amorphous InGaZnO4, O atom (bonded to 2 Ga and 1 Zn; 1.86 Å from the defect) at interstitial H (charge +1; as a hydroxyl; nearest metals Ga at 2.4 Å, In at 2.6 Å, Ga at 2.8 Å, Ga at 2.9 Å and Zn at 3.0 Å)
functional: r²SCAN
remark: such values missed their lab check; a learned potential made the glass; includes a lasting rearrangement of the glass
quadrupole coupling C_Q of ¹⁷O: 3.40 MHz
field-gradient asymmetry η: 0.60

La<sub>2</sub>O<sub>3</sub>(0001) (hexagonal, bare surface), reaction La(HCOO)3* + 3 H* (on O) → La vacancy holding 3 H + La(HCOO)3(g) at a top La atom (originally bonded to 6 O), 1.20 nm² cell
functional: ωB97M-V//r2SCAN+rVV10
remark: not checked against measurements
desorption energy of the etch product: 5.13 eV

gas-phase reaction Hf(N(CH3)2)3Cp + Si(NH2)4 → Hf(NHSi(NH2)3)(N(CH3)2)3 + CpH, second reactant: a molecular model of an amino group; surface modeled: silicon nitride
functional: transition-state theory with Eckart tunneling on PW6B95-D3(BJ)//ωB97X-D3(BJ)
remark: not checked against measurements; another of the model's groups binds in the highest saddle, which may lie too low
log10 of the rate constant in cm³ molecule⁻¹ s⁻¹ (100 °C, high-pressure limit): -25.8
log10 of the rate constant in cm³ molecule⁻¹ s⁻¹ (200 °C, high-pressure limit): -23.9
log10 of the rate constant in cm³ molecule⁻¹ s⁻¹ (300 °C, high-pressure limit): -22.6
log10 of the rate constant in cm³ molecule⁻¹ s⁻¹ (400 °C, high-pressure limit): -21.7

Nb replacing one Mo atom in an isolated Janus MoSSe monolayer of 2H type
functional: rev-vdW-DF2
remark: not checked against measurements
formation energy when neutral (from bcc Nb and bcc Mo): -0.29 eV

gas-phase reaction Al(N(CH3)2)I2 → AlHI2 + CH3NCH2
functional: r2SCAN-D4//PBE0-D3(BJ)
remark: not checked against measurements
reaction enthalpy at 298 K: 190.0 kJ/mol

interstitial H in amorphous In-Ga-Zn-O with an In:Ga:Zn atomic ratio of 1:2:1, mean over O sites bonded to 2 Ga + 2 Zn
functional: r²SCAN
remark: a learned potential made the glass; not checked against measurements
energy relative to the average O site (charge +1): 0.18 eV

oxygen vacancy in amorphous In–Ga–Zn–O (In:Ga:Zn = 4:1:1), 174-atom sample no. 1, Fermi level at the conduction band minimum, against ½O2
functional: r²SCAN
remark: a learned potential made the glass; not checked against measurements
formation energy at the most stable site (charge 0): 2.65 eV

Y3Os8B6 [Fmmm], r2SCAN structure, axes a < b < c
functional: GGA-PBEsol
ballistic conductance per area (across the (001) plane): 0.477 ×10¹⁵ S/m²
ballistic conductance per area (across the (100) plane): 0.492 ×10¹⁵ S/m²
ballistic conductance per area (across the (010) plane): 0.442 ×10¹⁵ S/m²
ballistic conductance per area (across the (110) plane): 0.484 ×10¹⁵ S/m²
ballistic conductance per area (across the (101) plane): 0.493 ×10¹⁵ S/m²
ballistic conductance per area (across the (011) plane): 0.469 ×10¹⁵ S/m²